Computed values

We ran PBEsol on rescaled r2SCAN geometries on a free-standing [100] NW (diameter 2.33 nm) of NiAl (nickel monoaluminide) in Pm-3m, cubic (104 atoms per repeat, as Al52Ni52) (remark: this method missed its lab check on elements' work functions) and found that its work function is 4.46 eV.
When F/Rh(100) adlayer system with atomic F (1.16 nm² cell) is calculated with rev-vdW-DF2 (remark: a forced packing, past saturation), the work function at an adsorbate density of 18.9 nm⁻² is 8.34 eV and the Δq_Bader per adsorbate (mean, negative for electron gain) at 18.9 nm⁻² is -0.45 e.